Computed values

non-crystalline Se-Ge (20 at.% Ge, balance Se) was studied in r²SCAN+D3 (remark: a learned potential made the glass), where its energy of formation equals -0.0902 eV/atom.
Within r²SCAN+D3, non-crystalline Se0.85Si0.15 (remark: a learned potential made the glass) is found to have an energy of formation of -0.129 eV/atom.
non-crystalline S0.456Ge0.32Te0.224 was studied in r²SCAN+D3 (remark: a learned potential made the glass), where its energy of formation equals -0.172 eV/atom.
Within r²SCAN+D3, amorphous Ge33Se67 (remark: a learned potential made the glass) is found to have an energy of formation of -0.178 eV/atom.
non-crystalline Al0.71Si0.2Mg0.09O1.55 was studied in DFT (r2SCAN) (remark: a learned potential made the glass), where its energy of formation equals -3.064 eV/atom.
non-crystalline Se0.48Ge0.37Ga0.15 was studied in r²SCAN+D3 (remark: a learned potential made the glass), where its energy of formation equals -0.238 eV/atom.
non-crystalline aluminum silicon lanthanum oxynitride (Si/(Al+Si+La) = 0.4, La/(Al+Si+La) = 0.17, N/(N+O) = 0.32) was studied in DFT (r2SCAN) (remark: a learned potential made the glass), where its energy of formation equals -2.507 eV/atom.
non-crystalline silicon magnesium oxynitride (Mg/(Si+Mg) = 0.22, N/(N+O) = 0.32) was studied in DFT (r2SCAN) (remark: a learned potential made the glass), where its energy of formation equals -2.238 eV/atom.
Within DFT (r2SCAN), non-crystalline Si0.83Al0.17O1.92 (remark: a learned potential made the glass) is found to have an energy of formation of -2.934 eV/atom.
Within r²SCAN+D3, non-crystalline Se0.64Ge0.36 (remark: a learned potential made the glass) is found to have an energy of formation of -0.183 eV/atom.
Within DFT (r2SCAN), non-crystalline lanthanum silicon oxynitride (Si/(La+Si) = 0.49, N/(N+O) = 0.4) (remark: a learned potential made the glass) is found to have an energy of formation of -2.564 eV/atom.
Within r²SCAN+D3, amorphous Ge25Sb24Se37.7Te13.3 (remark: a learned potential made the glass) is found to have an energy of formation of -0.0871 eV/atom.
Within r²SCAN+D3, non-crystalline Se0.486Te0.324Si0.19 (remark: a learned potential made the glass) is found to have an energy of formation of -0.163 eV/atom.
non-crystalline S0.384Sb0.23Se0.216As0.17 was studied in r²SCAN+D3 (remark: a learned potential made the glass), where its energy of formation equals -0.142 eV/atom.
Within DFT (r2SCAN), amorphous Si81Sc19 oxynitride with 9% N (remark: a learned potential made the glass) is found to have an energy of formation of -2.824 eV/atom.
non-crystalline Te0.58Ge0.32Sb0.1 was studied in r²SCAN+D3 (remark: a learned potential made the glass), where its energy of formation equals 0.0298 eV/atom.